a single Co adatom on Co(0001) with Ga in a quarter of its top layer | RPBE (remark: the added element's arrangement is assumed) | shortest interatomic distance to Co at the equilibrium adsorption site (lowest in energy): 2.28 angstrom | vertical distance above the outermost atom of the clean surface, at the minimum-energy site: 1.33 angstrom | Bader charge in the ground-state adsorption site: 0.06 e | adatom local spin magnetic moment, magnitude, by Hirshfeld analysis at the energetically most favorable site: 2.15 μ_B